Computed values

According to r²SCAN, trigonal Zr7C2 [#143] has a formation energy of -0.39 eV/atom.
At the r²SCAN level, orthorhombic Ba2Y2S5 [#26] shows a formation energy of -2.42 eV/atom.
At the r²SCAN level, rhombohedral VPt2Al3 [#166] shows a formation energy of -0.91 eV/atom.
At the HSEsol level, tetragonal Cs2Ag(BF4)F2 [#125] shows a formation energy of -2.67 eV/atom.
At the r²SCAN level, L12 Mn3Ir shows a formation energy of -0.36 eV/atom.
According to r²SCAN, ZnMnSe2 [I-42d] has a formation energy of -0.89 eV/atom.
According to r2SCAN+U+rVV10, trigonal Ga2SnVO4 [#143] has a formation energy of -1.86 eV/atom.
According to r²SCAN, triclinic Ru2AgGe [#1] has a formation energy of -0.06 eV/atom.
At the r2SCAN+rVV10 level, tetragonal MgGaAlSnAs4 [#82] shows a formation energy of -0.44 eV/atom.
According to r2SCAN+rVV10, triclinic Cu4SnO4 [#1] has a formation energy of -0.93 eV/atom.
According to r2SCAN+rVV10, tetragonal InSe (indium monoselenide) [#84] has a formation energy of -0.60 eV/atom. Measurements on InSe (phase not stated) find a formation enthalpy of -118 kJ/mol (298.15 K).
According to r2SCAN+rVV10, monoclinic Sc2SbTe5 [#12] has a formation energy of -0.92 eV/atom.
According to r²SCAN, tetragonal Ta3Re2C3 [#139] has a formation energy of -0.57 eV/atom.
According to r²SCAN, monoclinic BaY3InSi2 [#14] has a formation energy of -0.70 eV/atom.
According to r²SCAN, KNi6O12 [I4/m] has a formation energy of -1.05 eV/atom.
At the r²SCAN level, CrPt [C2/m] shows a formation energy of -0.25 eV/atom.
At the r2SCAN+rVV10 level, rhombohedral MgAlSb [#148] shows a formation energy of -0.11 eV/atom.
According to r2SCAN+rVV10, tetragonal Zn3Sb2 (trizinc diantimonide) [#137] (no spin) has a formation energy of 0.00 eV/atom. As measured, Zn3Sb2 (phase not stated) has a formation enthalpy of -30.5 kJ/mol, or -0.0632 eV/atom (298 K).
According to r²SCAN, orthorhombic Ni8ZnSi2 [#71] has a formation energy of -0.32 eV/atom.
According to r²SCAN, tetragonal NdYSc2O6 [#119] has a formation energy of -3.66 eV/atom.
According to r²SCAN, orthorhombic ZnIn2SiN4 [#31] has a formation energy of -0.50 eV/atom.
At the r2SCAN+rVV10 level, orthorhombic CaLuAgTe3 [#62] shows a formation energy of -1.27 eV/atom.
At the r2SCAN+U level, hexagonal HgNiO2 [#194] shows a formation energy of -0.84 eV/atom.
At the r²SCAN level, tetragonal Co2Ga3 [#123] shows a formation energy of -0.13 eV/atom.